1. Pd2SeS (P-4): r2SCAN+rVV10 atomic volume 18 Å3/atom